Simulation summary

V_O–Cl complex near the a-HfO$_{2}$/1L-MoS$_{2}$ interface, d$_{int}$ = 1.1 Å (in a-HfO$_{2}$, from interface #1) by HISS (remark: one site in one model; the defect moves or rebonds away from this site; a lower structure may be missing; not checked against measurements) → passivation reaction energy (negative if exothermic) exchanging atoms with Cl$_{2}$ molecules at a Fermi level at mid-gap of monolayer MoS$_{2}$ -0.46 eV, passivation reaction energy (negative if exothermic) from HCl, releasing 1/2 H2 (Fermi level at mid-gap of monolayer MoS2) 0.56 eV